Computed values

When InZnY₂ in No. 225 ((110) biaxial strain, ε = +1.5%) is calculated with HSE06 (remark: without LO-TO splitting), the highest zone-center phonon frequency is 153 cm-1.

When ZrNiCu₂O₄ in No. 10 is calculated with PBEsol, the bulk modulus is 141 GPa.

When SnCd₃Se₄ in No. 121 ([100] axis strained uniaxially by -2%) is calculated with PBEsol, the energy relative to the unstrained cell is 0.582 meV/atom and the uniaxial stress, positive in tension is -0.293 GPa.

In the lab, unstrained CdSe (zincblende, F-43m) shows a zone-centre TO phonon of 169 cm⁻¹ (300 K). When sphalerite-type cadmium(II) selenide ([110] axis strained uniaxially by -3%) is calculated with HSE06 (remark: without LO-TO splitting), the highest zone-center phonon frequency is 168 cm-1.